formula, space group, system, theory, remark, result
"shorted PbTiO3-based FeCAP (P4mm phase, (001) orientation) with V(001) electrodes", -, "17-cation-layer film, TiO2 termination, bcc-V strained to the film lattice, abrupt monodomain model", PBEsol on r2SCAN+rVV10 geometries, "not checked against measurements; the electrode is strained by up to 7.9%; sensitive to the k-mesh; carriers spilled into the film in r2SCAN+rVV10, so barriers and fields reflect a pinned band edge, not the interface", out-of-plane electric field in the film (negative when opposite to the polarization) -0.9 MV/cm
asymmetric 40° grain boundary (8 -5 2)/(1 -3 1) in L10 TiAl, -, -, DFT-r2SCAN, "without spin, though a magnetic state lies lower; its electronic or magnetic state is unsure", largest interstitial void radius (void center to nearest nucleus) 2.22 angstrom
ordered Hf0.5Zr0.5O2, "Pc, monoclinic", "hafnium-site vacancy, polar orthorhombic phase, Hf and Zr in alternate (001) planes, charge -1, spin 1/2, about C1 symmetry, nucleus: Zr with 7 O at 2.04 to 2.29 Å, 5.12 Å from the atom with the most spin", DFT-HSE06, the state is in doubt, atomic spin population (Voronoi partitioning) 0.000 electrons
a 4-atom Ta cluster on W(110), -, unreacted with the surface, RPBE, the same calculation in r2SCAN+rVV10 missed its lab check, energy of the heaped or upright form less the flat-lying form 2.66 eV
gaseous SnCl(NMe2)2, -, name: chlorobis(dimethylamido)tin, PBE0-D3(BJ)//ωB97X-D3(BJ), not checked against measurements, vertical IP 7.19 eV; electron affinity (vertical) 1.89 eV; adiabatic electron affinity 2.56 eV; anion VDE 2.97 eV
bixbyite scandium(III) oxide, -, chlorine interstitial, DFT-r2SCAN, -, dNN(Cl–O) at q = +3 1.74 angstrom; dNN(Cl–O) at q = +1 1.70 angstrom
interstitial N in a stack of monoclinic ZrO2(010) sandwiched between TiN(001) electrodes, -, "at interface 1, 2.0 Å away from the last atomic plane of the electrode, 9.2×10¹³ cm⁻²", DFT-r2SCAN, one site in one model; the defect moves or rebonds away from this site, "electron transfer to the electrode from the defect (QTAIM/Bader), number of electrons -1.11; minimum bond length at the N atom (N–Ti bond) 2 angstrom; nitrogen Bader charge -1.65 e"
bare InP(001)(2×4) mixed-dimer surface, -, "neutral Ge atom on In's site, 2.77 nm² surface cell", r2SCAN+rVV10, -, ⟨d(Ge–host)⟩ for the bonds of Ge in the top atomic layer 2.59 angstrom; mean length of the Ge atom's bonds to the host (in the second atomic layer (a fourfold site next to one cation)) 2.53 Å; mean length of the Ge atom's bonds to the host (in the second atomic layer (a fourfold site next to two cations)) 2.60 Å; mean length of the Ge atom's bonds to the host (in the second atomic layer (a threefold site next to one cation)) 2.55 Å; mean length of the Ge atom's bonds to the host (in the fourth atomic layer) 2.36 Å; mean distance from germanium in the sixth atomic layer to its bonded host neighbours 2.38 angstrom
orthorhombic Ni3Sn2, -, "crystal structure from r2SCAN, cell edges b, a, c in order of increasing length", DFT-PBEsol, -, vF (Fermi-surface average) 3.86 ×10⁵ m/s
aq. reaction forming SnCl(OH)3 plus Sn(OH)4 from HCl plus Sn(OH)3(OSn(OH)3), -, "1 M in pure H2O, no dissociation, no explicit solvent waters", r2SCAN-D4/SMD//B3LYP-D4, checked against only a few measurements, G(products) − G(reactants) at 25 °C -65.9 kJ mol⁻¹
P42/nmc tetragonal ZrO2 containing 3.12% tin on the metal sites, -, "σ = 0, single SQS configuration, Zr31SnO64", r2SCAN+rVV10, not checked against measurements, theoretical bandgap (counting any defect levels) 4.64 eV
wurtzite CoO(0001) with 5.7 bridging OH per nm² (a model of cobalt's native oxide), -, "reaction O-H* + Hf(NMe2)4 → O-Hf(NMe2)3* + HNMe2 (Hf(NMe2)4 = tetrakis(dimethylamido)hafnium) at a full inhibitor layer of aniline (bound by aniline + OH* → C6H6N* + H2O; 3.6 per nm²), 1.40 nm² cell, gas at 10 Pa", transition-state theory on rev-vdW-DF2//r2SCAN+rVV10, "not checked against measurements; a product has no bond to the surface, and might desorb; a surface atom is drawn up, over an unknown barrier; this method nearly closes the oxide's gap; with estimated vibrations", "log₁₀ of the net reaction rate per surface site (s⁻¹) at 150 °C, side reactions ignored -13.9; log₁₀ of the net reaction rate per surface site (s⁻¹) at 250 °C, side reactions ignored -12.7; log₁₀ of the net reaction rate per surface site (s⁻¹) at 350 °C, side reactions ignored -11.8"
t-ZrO2:Ga (P42/nmc) with 12.5% Ga on the cation sublattice and 3.12% charge-compensating V_O on the O sublattice, -, "on a (111) polar-phase template at +2% epitaxial strain, in its own energetically favored orientation, one Zr28Ga4O62 quasirandom configuration", DFT-r2SCAN, "the same calculation in r2SCAN+rVV10 missed its lab check; the tetragonal cell is distorted, and is tetragonal only on average", "average clamped static dielectric constant 33.5; strain-clamped static relative permittivity normal to the film, c axis at about 55° to the normal 39.5; minimum principal static dielectric constant (clamped, constant strain) 21.7; intermediate principal value of the clamped static dielectric tensor 34.4; largest principal static dielectric constant at fixed strain 44.5"
wurtzite beryllia, -, "vacancy–vacancy defect pair (V_O–V_Be), charge -2, atom: O with 3 Be at 1.54 to 1.55 Å, 1.8 Å from the defect", DFT-r2SCAN, leaves out electrons in basins with no nucleus, QTAIM atomic charge of O in the ground state -1.69 e; Δq_Bader(O) relative to the pristine bulk 0.03 e
gas-phase dissociative electron attachment e⁻ + SnCl3(OiPr) → SnCl3 + OiPr⁻, -, -, ωB97M-V//ωB97X-D3(BJ), not checked against measurements, thermochemical threshold Eth(0 K) 1.42 eV
B-tantalum(V) oxide, "C2/c, monoclinic", antimony atom occupying a tantalum lattice site, DD-RSH-CAM, -, lower limit of the stable charge states -2 e